{"formula": "β-Si3N4(0001) with 6.0 NH2 and 6.0 NH per nm² after 6.0 NH2 per nm² were exchanged for Cl", "case": "one impact of a neutral 50 eV Ar atom, incident along the surface normal, on a trajectory passing 0.08 Å from the H atom 0.7 Å above the top and 0.49 Å from the N atom 0.1 Å below the top, substrate at 0 K, at the moment of maximum force on the projectile", "xc": "r²SCAN molecular dynamics", "remark": "one trajectory, not a mean", "F_net on the projectile [eV/Å]": 25.3, "separation between the projectile and its nearest N neighbour [Å]": 1.61, "depth of the projectile relative to the highest host atom (positive below, negative above) [Å]": -0.84, "projectile kinetic energy [eV]": 20.37}
{"formula": "single layer of WSe2", "case": "one impact of a neutral 50 eV Ar atom, θi = 0°, aim point 0.1 Å off the centre of the largest gap between the top atoms, impact parameters 1.81 Å and 1.94 Å to two Se atoms at the top, T = 0 K, at the instant of maximum force on the projectile", "xc": "r²SCAN molecular dynamics", "remark": "one trajectory, not a mean", "F_net on the projectile [eV/Å]": 15.9, "separation between the projectile and its nearest Se neighbour [Å]": 1.94, "depth of the projectile relative to the highest host atom (positive below, negative above) [Å]": -0.57, "projectile kinetic energy [eV]": 34.41}
{"formula": "Si0.5Ge0.5(100)-2×1 passivated with one chlorine atom per dimer atom", "case": "one impact of a neutral 15 eV Ar atom, 0° incidence, aimed 0.1 Å from the midpoint of the widest opening between the uppermost atoms, line of flight 1.85 Å from a Ge atom lying 1.2 Å beneath the top and 0.23 Å from another Ge atom lying 2.5 Å beneath the top, T_slab = 0 K, at the force maximum on the projectile", "xc": "r²SCAN molecular dynamics", "remark": "one trajectory, not a mean", "F_net on the projectile [eV/Å]": 16.2, "separation between the projectile and its nearest Ge neighbour [Å]": 1.87, "depth of the projectile relative to the highest host atom (positive below, negative above) [Å]": 0.80, "projectile kinetic energy [eV]": 1.79}